DFT results

Mg3SSe2 (P-3m1) by LDA -> calculated band gap 1.60 eV
GaP, (10-10) film, about 10 Å thick by AM05 -> calculated band gap 1.39 eV